{"compound": "W2Hf2C3Si", "space_group": "P63/mmc", "system": "point defect P_C (next to 6 W), with 5.56% phosphorus", "method": "mBEEF", "mean density of states in a window of roughly ±0.4 eV centred on EF [states/eV per atom]": 0.360}
{"compound": "Ta2Ru", "space_group": "Fmmm", "method": "vdW-DF3-opt2", "remark": "doubtful: the average over energy may be far from the value at the Fermi level itself, and can even change the other way", "mean density of states in a window of roughly ±0.4 eV centred on EF [states/eV per atom]": 0.813}
{"compound": "RhLa2CaBa", "space_group": "P2/m", "system": "point defect Sc_Ca, on 1 of 6 sublattice sites", "method": "r²SCAN", "mean density of states in a window of roughly ±0.4 eV centred on EF [states/eV per atom]": 1.000}
{"compound": "Nb6Ni7", "space_group": "R-3m", "method": "HISS", "mean density of states in a window of roughly ±0.4 eV centred on EF [states/eV per atom]": 0.794}
{"compound": "Mo6SnSe8", "space_group": "R-3", "system": "Ga substituting for Sn, 1 in 4", "method": "PBEsol", "mean density of states in a window of roughly ±0.4 eV centred on EF [states/eV per atom]": 0.513}
{"compound": "ZnLa4Mg3", "space_group": "P4/mmm", "system": "neutral point defect Zn_La (14-fold site), calculated in a cell of 32 atoms", "method": "SG4", "mean density of states in a window of roughly ±0.4 eV centred on EF [states/eV per atom]": 1.053}
{"compound": "NiRu2Y3", "space_group": "P4/mmm", "system": "neutral point defect v_Y (14-fold site), calculated in a cell of 24 atoms", "method": "HISS", "mean density of states in a window of roughly ±0.4 eV centred on EF [states/eV per atom]": 0.464}
{"compound": "Zn2Rh5Ti", "space_group": "I4/mmm", "method": "SOGGA", "mean density of states in a window of roughly ±0.4 eV centred on EF [states/eV per atom]": 0.679}
{"compound": "Bi3Sn3Cu4Au2", "space_group": "P3m1", "system": "point defect Ag_Au (next to 6 Bi and 2 Cu), on 1 of 6 sublattice sites", "method": "r²SCAN+SOC", "mean density of states in a window of roughly ±0.4 eV centred on EF [states/eV per atom]": 0.389}
{"compound": "NbCr", "space_group": "Pm-3m", "system": "neutral Nb vacancy, 32-atom cell", "method": "HSE06", "mean density of states in a window of roughly ±0.4 eV centred on EF [states/eV per atom]": 0.784}
{"compound": "Mo3K2As3", "space_group": "P-6m2", "method": "rev-vdW-DF2", "mean density of states in a window of roughly ±0.4 eV centred on EF [states/eV per atom]": 0.543}
{"compound": "C15 V2Ta", "system": "point defect Ga_V, on 1 of 16 sublattice sites", "method": "PBEsol", "mean density of states in a window of roughly ±0.4 eV centred on EF [states/eV per atom]": 0.977}
{"compound": "AuSrP", "space_group": "Immm", "system": "point defect S_P, on 1 of 8 sublattice sites", "method": "r²SCAN+SOC", "mean density of states in a window of roughly ±0.4 eV centred on EF [states/eV per atom]": 0.129}
{"compound": "Pd4Co2Fe2As3P", "space_group": "Fmm2", "method": "PBEsol", "mean density of states in a window of roughly ±0.4 eV centred on EF [states/eV per atom]": 0.846, "modulus of rigidity (Hill average) [GPa]": 48.77, "VRH-averaged elastic modulus E [GPa]": 134.8, "frequency of the highest optical mode at Γ in the computed cell [1/cm]": 427.4, "formation energy referenced to the P-4m2 phases of FeCoPd2P2 and FeCoPd2As2 [meV/atom]": 4.458, "Voigt-Reuss-Hill Poisson ratio ν_VRH": 0.381}
{"compound": "ZrIr2", "space_group": "I41/amd", "system": "Ta substituting for Zr, 1 in 8", "method": "r²SCAN", "mean density of states in a window of roughly ±0.4 eV centred on EF [states/eV per atom]": 0.525}
{"compound": "RuBaO3", "space_group": "P63mc", "system": "point defect F_O, with 16.7% fluorine", "method": "HSE06", "mean density of states in a window of roughly ±0.4 eV centred on EF [states/eV per atom]": 0.222}